Computed values

Within PBEsol, PbSr4S5 in I4/mmm is found to have a static dielectric constant ε_0 of 33.4.
SnAl2ZnO6 in R3 was studied in r²SCAN, where its static dielectric constant ε_0 equals 12.3.
Within PBEsol, LiBa2O2Br in R-3m (same cell size and shape as Sr2LiO2Br) is found to have a static dielectric constant ε_0 of 8.8.
ordered Mg0.75Cd0.25Te0.75S0.25 in R3m was studied in PBEsol, where its static dielectric constant ε_0 equals 8.7.
TlBi2O4F in C2/m was studied in PBEsol, where its static dielectric constant ε_0 equals 40.0.
Within PBEsol, SnPtScLi in F-43m is found to have a static dielectric constant ε_0 of 24.1.
ordered Mg0.5Zn0.5InF3 in Fm-3m was studied in PBEsol (remark: doubtful: two programs disagree under PBEsol), where its static dielectric constant ε_0 equals 78.5.
PbLaRbF6 in P3 (same cell size and shape as CsLaPbF6) was studied in PBEsol, where its static dielectric constant ε_0 equals 22.0.